At the r2SCAN molecular dynamics level, one impact of a neutral 50 eV Ar atom on Cl-passivated Si(111) (one Cl per top-layer Si) (θ = 0°, impact point 0.1 Å from the uppermost Si atom, impact parameter 0.10 Å to an Cl at +2.1 Å and 0.10 Å to an Si at 0 Å relative to the top, Ts = 0 K) (remark: the slab is thin for this impact; one trajectory, not a mean) shows a max. Ar depth relative to the highest host atom (positive below, negative above) of -2.98 Å.